Task: estimate the ωB97X-D3(BJ) result for gaseous TiMe3 (name: trimethyltitanium).
Answer: zero-point energy 2.758 eV

Task: estimate the r2SCAN+rVV10 result for POCl3 adsorbed on silanol-terminated α-cristobalite SiO2(101), 4.9 single (non-geminal) silanols per nm² (molecular adsorption, coverage 0.61 nm⁻²).
Answer: shortest hydrogen bond (O-H···O, from the surface's H to the acceptor) 1.89 Å, largest change in P-Cl bond length on adsorption -0.019 Å and largest change in P-O bond length on adsorption 0.016 Å

Q: What does r2SCAN ΔSCF on r2SCAN+rVV10 geometries give for a C atom (in C4H10AlO; bonded to 3 H and C; one of 2 alike) of the adsorbed product of the step N-H* + AlMe2(OiPr) → N-AlMe(OiPr)* + CH4 on β-Si3N4 (0001) with surface densities of 6.0 nm⁻² for NH2 and 6.0 nm⁻² for NH (areal coverage of 0.67 per square nanometer) (remark: not checked against measurements; the product may have lower forms)?
A: The core-level C 1s binding-energy shift (relative to C bonded to 3 H and C in gaseous AlMe2(OiPr)) is -1.58 eV, the initial-state part of the C 1s shift (relative to C bonded to 3 H and C in gaseous AlMe2(OiPr)) is -0.48 eV and the final-state (screening) part of the C 1s shift (relative to C bonded to 3 H and C in gaseous AlMe2(OiPr)) is -1.10 eV.

Task: estimate the r2SCAN + a Boltzmann size-effect model result for CsCl-type ruthenium monosilicide (Pm-3m) (single-crystalline, (110) top surface, I ∥ [001], specularity parameter p = 0 at all surfaces) (remark: not checked against measurements; its bulk resistivity comes from a calculation that missed its lab check).
Answer: square-wire resistivity at 295 K (5 nm wide) 35.6 μΩ cm, square-wire resistivity at 295 K (10 nm wide) 20.1 μΩ cm and square-wire resistivity at 295 K (20 nm wide) 12.2 μΩ cm